Computed values

r²SCAN gives a Ga atom (bonded to 4 O; 3.21 Å from the defect) at an O vacancy holding one H (charge -1; as H on metal; the missing O was bonded to 2 In and 1 Ga; nearest metals Ga at 1.7 Å, In at 2.6 Å, Ga at 3.2 Å, Zn at 3.3 Å and In at 3.5 Å) in InGaZnO4 in a low-density amorphous state at 4.75 g/cm³ (remark: such values missed their lab check; a learned potential made the glass; it may ionize in a larger cell; metals trap two of the electrons, and in HSE06 such forms are almost never as stable as charge +1; the sign means little, as η is near 1) a quadrupole coupling C_Q of ⁷¹Ga of 9.1 MHz and a field-gradient asymmetry η of 0.92.